DFT results

| formula | case | theory | remark | core-level W 4f7/2 binding energy (from the Fermi level, calibrated to one measured line) [eV] | core-level W 4f7/2 binding-energy shift (relative to the substrate's own line) [eV] | initial-state part of the W 4f7/2 shift (relative to the substrate's own line) [eV] | final-state (screening) part of the W 4f7/2 shift (relative to the substrate's own line) [eV] |
|---|---|---|---|---|---|---|---|
| uncovered (110) face of tungsten | surface W atom (bonded to H and 10 W, and to C of the adsorbate; level with the adsorbate-free surface's top heavy atom; one of 2 alike) beside reacted EtI (split into C2H5 (on W) and I (on W)), surface concentration Γ = 0.88 nm⁻² | r²SCAN ΔSCF on r²SCAN+rVV10 geometries | its lab check passed, but had no case like this; other products may be lower | 31.22 | -0.17 | -0.02 | -0.15 |